Simulation summary

r2SCAN+D4 predicts that ordered In₀.₅Ga₀.₅N (P4̄m2) (+1% biaxial strain in the (001) plane) has an E(ε) − E(0) of 1.586 meV/atom and an avg. in-plane stress (+ = tension) of 1.893 GPa. Stillinger-Weber (force field) gives Hg₅S₂Se₂Te (Imm2) (+3% shear strain between [010] and [100]) an E(ε) − E(0) of 1.145 meV/atom and a shearing stress of 0.438 GPa. DFT-LDA predicts that FeRuTe₄ (P2/m) (+2% uniaxial strain along [010]) has an E(ε) − E(0) of 4.535 meV/atom and a σ_uniaxial (tensile > 0) of 3.457 GPa. GFN1-xTB (tight binding) predicts that γ-CuBr (F-43m) (+0.8% uniaxial strain along [110]) has an E(ε) − E(0) of 0.167 meV/atom and a σ_uniaxial (tensile > 0) of 0.279 GPa. PET-MAD-S 1.6+D3(BJ) (machine-learned potential) gives YInGa4N6 (Cm) (+3.6% biaxial strain in the (010) plane, other dimensions held) an E(ε) − E(0) of 36.97 meV/atom and an avg. in-plane stress (+ = tension) of 11.96 GPa. MACE-MPA-0 (machine-learned potential) predicts that CdInNi₂Zr (Cmmm) (-1% uniaxial strain along [001]) (remark: doubtful: it relaxed to a cell whose proportions differ from the given one's by over 8%) has an E(ε) − E(0) of 0.258 meV/atom and a σ_uniaxial (tensile > 0) of -0.490 GPa. DFT-LDA predicts that AlCuSe₄Si (I4̄) (-3% biaxial strain in the (001) plane) has an E(ε) − E(0) of 10.81 meV/atom and an avg. in-plane stress (+ = tension) of -2.796 GPa. CHGNet 0.3.0 (machine-learned potential) predicts that Au₅Ca (F4̄3m) (-3% biaxial strain in the (111) plane) has an E(ε) − E(0) of 11.65 meV/atom and an avg. in-plane stress (+ = tension) of -3.510 GPa.